{"formula": "orthorhombic BaMg16Zn15Te32", "sg": "F222", "xc": "HSEsol", "formation enthalpy [eV/atom]": -0.8}
{"formula": "rhombohedral Pb3ZnTi4O12", "sg": "R3", "xc": "r2SCAN meta-GGA", "formation enthalpy [eV/atom]": -2.5}
{"formula": "RhPt2As4P2", "sg": "Pbca", "xc": "r2SCAN meta-GGA", "formation enthalpy [eV/atom]": -0.6}
{"formula": "cubic Si7C", "sg": "P-43m", "xc": "r2SCAN meta-GGA", "formation enthalpy [eV/atom]": 0.2}
{"formula": "rhombohedral MgTi(BO3)2", "sg": "R-3", "xc": "r2SCAN meta-GGA", "formation enthalpy [eV/atom]": -2.9}
{"formula": "monoclinic antimony trioxide", "sg": "P2_1/c", "case": "without spin polarization", "xc": "r2SCAN+rVV10", "formation enthalpy [eV/atom]": -1.4, "experimental value": "Sb4O6 (senarmontite, Fd-3m): formation enthalpy -344.3 kcal/mol (298 K)"}
{"formula": "tetragonal Hf2SnO6", "sg": "P4_2/mnm", "xc": "HSE06 hybrid DFT", "formation enthalpy [eV/atom]": -2.9}
{"formula": "orthorhombic W3Ga", "sg": "Pmna", "xc": "r2SCAN meta-GGA", "formation enthalpy [eV/atom]": 0.2}
{"formula": "monoclinic CsNaMnAs2O6", "sg": "P2_1/c", "xc": "r2SCAN+U", "formation enthalpy [eV/atom]": -1.8}
{"formula": "monoclinic Rb3Al11O18", "sg": "P2_1/m", "xc": "r2SCAN+rVV10", "formation enthalpy [eV/atom]": -3.1}
{"formula": "LaSn", "sg": "Cmcm", "xc": "r2SCAN meta-GGA", "formation enthalpy [eV/atom]": -0.9}
{"formula": "monoclinic BaSc2ZrS6", "sg": "C2/m", "xc": "r2SCAN+rVV10", "formation enthalpy [eV/atom]": -2.2}
{"formula": "triclinic Ag3Cu4O8", "sg": "P-1", "xc": "r2SCAN meta-GGA", "formation enthalpy [eV/atom]": -0.5}
{"formula": "triclinic TlBi4Sb3I22", "sg": "P-1", "xc": "r2SCAN meta-GGA", "formation enthalpy [eV/atom]": -0.5}
{"formula": "trigonal magnesium antimonide", "case": "without spin polarization", "xc": "r2SCAN+rVV10", "formation enthalpy [eV/atom]": -0.5, "experimental value": "Mg3Sb2 (P-3m1): formation enthalpy -68 kcal/mol, or -0.59 eV/atom"}
{"formula": "orthorhombic KBa2Ge3SbSe", "sg": "Fmm2", "xc": "r2SCAN+rVV10", "formation enthalpy [eV/atom]": -0.9}